crystal & space group & functional & result \\
\hline
TaW2N2 & P63/mmc & DFT-r2SCAN & formation enthalpy -0.66 eV atom⁻¹ \\
Na$_2$CdCl$_4$ & I$\bar{4}$2d & r²SCAN+rVV10 & formation enthalpy -1.80 eV atom⁻¹ \\
BaAl$_2$SiO$_6$ & P1 & DFT-r2SCAN & net magnetic moment μ 0.00 μB/atom \\
LiNi$_2$B & R$\bar{3}$m & DFT-r2SCAN & rigidity modulus 69 GPa; elastic modulus (E) 176 GPa \\